Ag₂S₃Sb(010) slab (#44), 11.8 Å thick film; PBEsol+D3(BJ) (remark: doubtful: the cell's symmetry or starting geometry may have kept it from a lower structure); DOS near EF (about ±0.2 eV) 0.303 states/eV per atom
PdCu8, (100) film, about 12 Å thick ({110} on the underlying cubic axes), with Ag for the outermost Cu; r2SCAN meta-GGA (remark: doubtful); DOS near EF (about ±0.2 eV) 0.299 states/eV per atom
Sc-Hf-Ru-Co compound ScHfRuCo (#216), (110) surface, 4.4 Å thick film; r2SCAN+rVV10; DOS near EF (about ±0.2 eV) 0.668 states/eV per atom
Ti5Ru (P63/mmc), (10-10) surface, 9.4 Å film; HSE06 hybrid DFT; DOS near EF (about ±0.2 eV) 0.838 states/eV per atom
barium platinum silicide BaPtSi₃ (#107), (100) surface, 4.4 Å thick film; r2SCAN meta-GGA; DOS near EF (about ±0.2 eV) 0.508 states/eV per atom
scandium selenide ScSe (#187), (112̄0) surface, 16.3 Å thick film; rev-vdW-DF2; DOS near EF (about ±0.2 eV) 1.114 states/eV per atom
Ti2NbCN2 (I4mm), (110) surface, 4.3 Å film; r2SCAN meta-GGA; DOS near EF (about ±0.2 eV) 0.377 states/eV per atom
indium selenide In₃Se (#166), (101̄0) surface, 4.5 Å thick film; DFT (PBEsol); DOS near EF (about ±0.2 eV) 0.267 states/eV per atom
V-Mo-Cr compound V₄Mo₄Cr (#139), (110) surface, 12.8 Å thick film; HSE06 hybrid DFT; DOS near EF (about ±0.2 eV) 0.570 states/eV per atom
Y4N3 (R-3m), (11-20) surface, 3.5 Å film; r2SCAN meta-GGA; DOS near EF (about ±0.2 eV) 0.574 states/eV per atom
Sc2Mn2CSi2 (I4/mmm), (100) surface, 7.5 Å film; HSE06 hybrid DFT; DOS near EF (about ±0.2 eV) 0.269 states/eV per atom; near-EF spin polarization 38.89 %; maximum local spin moment 3.602 μB
titanium tungsten chromium nitride TiW₂CrN₂ (#99), (110) surface, 8.4 Å thick film; DFT (PBEsol); DOS near EF (about ±0.2 eV) 0.453 states/eV per atom
indium vanadium oxide In₂VO₅ (#63), (001) surface, 5.1 Å thick film; DFT (PBEsol); DOS near EF (about ±0.2 eV) 0.361 states/eV per atom; near-EF spin polarization 61.44 %; maximum local spin moment 0.370 μB
Pt-Pd compound PtPd₃ (#187), (112̄0) surface, 6.8 Å thick film; HSEsol; DOS near EF (about ±0.2 eV) 1.109 states/eV per atom
yttrium zirconium antimonide Y₂ZrSb₃ (#139), (100) surface, 8.5 Å thick film; r2SCAN meta-GGA; DOS near EF (about ±0.2 eV) 0.433 states/eV per atom
GeN₂SiV₄(112̄0) slab (#187), 5.9 Å thick film; DFT (PBEsol); DOS near EF (about ±0.2 eV) 1.001 states/eV per atom
Ru-Ag-Cu compound RuAgCu₂ (#156), (112̄0) surface, 4.0 Å thick film; r2SCAN meta-GGA; DOS near EF (about ±0.2 eV) 0.487 states/eV per atom; near-EF spin polarization -5.96 %; maximum local spin moment 1.374 μB
Ag-In-Sn compound Ag₃In₂Sn₂ (#12), (001) surface, 9.6 Å thick film; rev-vdW-DF2 (remark: doubtful); DOS near EF (about ±0.2 eV) 0.394 states/eV per atom
Sr-Ag-In compound Sr₂Ag₆In (#164), (112̄0) surface, 12.3 Å thick film; r2SCAN meta-GGA; DOS near EF (about ±0.2 eV) 0.424 states/eV per atom
La-Y-Al compound LaY₄Al₂ (#166), (101̄1) surface, 4.5 Å thick film; DFT (PBEsol); DOS near EF (about ±0.2 eV) 1.485 states/eV per atom
Ta-Cu-Zn compound TaCu₂Zn₃ (#123); HSE06 hybrid DFT; DOS near EF (about ±0.2 eV) 0.279 states/eV per atom
Rh-Pd compound RhPd₅ (#65); optB88-vdW; DOS near EF (about ±0.2 eV) 2.042 states/eV per atom
CaTaIr (P4/nmm); HSE06 hybrid DFT; DOS near EF (about ±0.2 eV) 0.462 states/eV per atom
IrCo2Pt (R-3m), (10-10) surface, 7.6 Å film; r2SCAN meta-GGA; DOS near EF (about ±0.2 eV) 0.918 states/eV per atom; near-EF spin polarization -50.35 %; maximum local spin moment 2.223 μB